Computed values

| compound | space group | system | method | remark | result |
|---|---|---|---|---|---|
| W/o-ZrO2/W stack in short circuit ((001)-oriented Pca2_1 film, (110)-oriented metal) | - | 8 cation planes, body-centred cubic W strained to fit the film, ideally sharp interfaces, monodomain, P taken relative to cubic fluorite, top interface with 1/2 N added and 1/2 O removed per outermost cation, P toward the top interface | r²SCAN+rVV10 | not checked against measurements | E⊥ in the film (normal to the film plane, negative if opposing P) -1.1 MV/cm |
| Ag | Fm-3m | In-Ni complex formed by replacing two Ag atoms with one In and one Ni, separated by 4.12 Å, their lattice sites by 4.11 Å, 4 host atoms adjacent to both, 108-site supercell | DFT-r2SCAN | - | minimum Ni-Ag distance 2.84 angstrom; off-center displacement of Ni 0.01 angstrom |
| reaction of HCl with Al(OH)2(H2O)–OAl(OH)2(H2O) (model compound for Al2O3) that cleaves the Al–O linkage in aqueous solution | - | 3 additional explicit water molecules, 1 M preassociated etchant, incoming ligand binds to the metal first | LC-ωPBE-D3(BJ)/SMD//B3LYP-D4 | this method missed its lab check; the vibrations don't confirm a saddle; the metal has fewer neighbors than in many solids, so may react far more easily than its film; the metal may hold too few waters; ωB97M-V's barriers on metals are below measured ones; forms with a further bridge, which can be much lower, were left out | maximum Gibbs energy rise from the reactants or any minimum to a later transition state at 25 °C 51.3 kJ mol⁻¹; log₁₀(k_TST/s⁻¹) per bond (25 °C, [preassociated etchant] = 1 M) 3.8 |
| gas-phase reaction between WOF4 and SiCl3 yielding WOF3 and SiCl3F by abstraction | - | - | transition-state theory with Eckart tunneling on PBE0-D3(BJ)//ωB97X-D3(BJ) | not checked against measurements; strong spin-orbit coupling is left out | log10 of the bimolecular rate constant in cm³/(molecule·s) at 100 °C (high-pressure limit) -18.2; log10 of the bimolecular rate constant in cm³/(molecule·s) at 200 °C (high-pressure limit) -17.5; log10 of the bimolecular rate constant in cm³/(molecule·s) at 300 °C (high-pressure limit) -17.0; log10 of the bimolecular rate constant in cm³/(molecule·s) at 400 °C (high-pressure limit) -16.6 |
| (101) surface of α-cristobalite SiO2 with a single-silanol density of 4.9 nm⁻² | - | Sb atom (in C2H7NSSb; bonded to N and S, and to O of the surface) of the adsorbed product of the step O-Sb(NMe2)2* + H2S → O-Sb(NMe2)(SH)* + HNMe2 (earlier: Sb(NMe2)3 binds at O-H and loses NMe2 as HNMe2), 0.61 nm⁻² coverage | r²SCAN on r²SCAN+rVV10 geometries | the product may have lower forms | ground-state partial charge on Sb from Bader analysis 1.61 e |
| excess Mn atom in non-crystalline HfO2 | - | q = +1, EF = Eg/2 above the VBM, average of the lowest-energy sites of all cells | HSE06 on r²SCAN geometries | not checked against measurements; a learned potential made the glass; an electronic state is unsure; the glass settled further in some cells; charge or spin leaves the guest in some cells | solution energy relative to an isolated Mn atom -2.58 eV |
| cubic Y2O3 | Ia-3 | H interstitial paired with Si on the Y site, charge +1, spin 1/2, on the Y site with 6 O at a mean 2.28 Å, about C1 symmetry, nucleus: O with 3 Y at 2.20 Å, 2.9 Å from the atom with the most spin | DFT-HSE06 | this charge is never the stable one | ¹⁷O hyperfine coupling (Axx + Ayy + Azz)/3 -19.9 MHz; anisotropic part b of the ¹⁷O hyperfine interaction (A∥ = a_iso + 2b) -4.75 MHz; ¹⁷O quadrupolar coupling constant CQ 0.62 MHz; asymmetry of the EFG tensor 0.71; integrated spin magnetization in the atom's Voronoi volume 0.034 electrons; s-projected spin magnetization within the atom's PAW sphere 0.002 electrons |
| elementary step Si2H6* → 2 SiH3* on a NiSi2(111) slab with Si termination and 1.7 PF3/nm² precoverage | - | cell cross-section 1.15 nm^2 | r²SCAN+rVV10//rev-vdW-DF2 | the same calculation in rev-vdW-DF2 missed its lab check on clean surfaces' barriers; an adsorbed state may be short-lived; only an estimate, as no saddle converged | reverse activation barrier from the separately adsorbed products 2.06 eV |
| reaction of NbCl5 with CH3SH to form Nb(CH3S)Cl4 and HCl in the gas phase | - | - | CCSD(T)//ωB97X-D3(BJ) | the same calculation in ωB97M-V missed its lab check on activation energies; its basis overbinds saddles with such heavy atoms, so the barrier is probably too low | H(TS) − H(separated reactants) at 298 K on the singlet (S = 0) surface 13.0 kJ mol⁻¹ |
| amorphous In-Ga-Zn-O (In:Ga:Zn = 5:1:3) | - | O atom (bonded to 1 In and 3 Zn; 3.43 Å from the defect) at an O vacancy with one H 3.0 Å away (charge -1; as H on metal; the missing O was bonded to 1 Ga and 2 Zn; the metals nearest to the vacant site are Ga at 1.6 Å, Zn at 1.7 Å, Zn at 2.0 Å, Zn at 3.0 Å and Zn at 3.2 Å) | DFT-r2SCAN | such values missed their lab check; a learned potential made the glass; it may ionize in a larger cell; metals trap two of the electrons, and in HSE06 such forms are almost never as stable as charge +1 | ¹⁷O quadrupolar coupling constant C_Q -4.67 MHz; asymmetry ηQ of the quadrupole coupling tensor 0.82 |
| 3C-SiC | - | Mg on the Si site, overall spin moment 3 μB when the defect charge is +1, 2 μB when it is 0 | DFT-r2SCAN | such energies were too low in their lab check | vertical emission energy for recombination of a conduction band electron with the defect in charge state +1 1.34 eV; vertical optical ionization energy, hole to the valence band, initial charge state +1 0.38 eV |
| wurtzite AlN | - | Ti on the Al site paired with Ga on the Al site, charge state +1 | DFT-r2SCAN | such values missed their lab check, which had only other elements | initial-state shift in Al 2p core-electron binding energy (ΔCEBE) from its perfect-crystal value, for a single atom 3.9 Å from the defect center 0.57 eV; initial-state shift in Al 2p core-electron binding energy (ΔCEBE) from its perfect-crystal value, for a single atom 4.1 Å from the defect center 0.31 eV; aluminum 2p initial-state chemical shift in binding energy, referenced to the perfect lattice and averaged over the 2 atoms in the lower-valued of 2 distinct sets lying 4.5 Å from the centre of the defect 0.30 eV; Al 2p BE(defective) − BE(pristine), initial state only, 2-atom mean for the higher-valued of 2 kinds of site at 4.5 Å from the defect centre 0.56 eV |